crystal, space group, case, expt., theory, result
cubic sodium metaniobate, -, -, "a = 3.9 Å (perovskite, cubic perovskite cell); NaNbO3 (orthorhombic, Pbcm): density = 4.55 g/cm³", r2SCAN, cell length a 3.946 Å; crystallographic density Dx 4.428 g/cm3; average distance from each atom to its closest neighbor 2.137 Å
Sn3Fe6Pr2, Amm2, -, -, PBE, cell length a 4.261 Å; lattice constant b 11.66 Å; unit cell dimension c 8.679 Å
AlGaIn2O6, R3, (0001)-plane biaxial strain: -1.6%, -, PBE, cell length a 5.206 Å; unit cell dimension c 14.13 Å; crystallographic density Dx 6.345 g/cm3; average distance from each atom to its closest neighbor 1.981 Å; minimum first-shell coordination distance d_min of Al 1.931 Å; first-shell Al bond distance (max.) 1.977 Å
Zn4CdYSm2, R-3m, -2% [0001] uniaxial strain, -, LDA, cell length a 4.873 Å; unit cell dimension c 23.53 Å; crystallographic density Dx 7.859 g/cm3; average distance from each atom to its closest neighbor 2.896 Å; minimum first-shell coordination distance d_min of Y 2.949 Å; first-shell Y bond distance (max.) 2.999 Å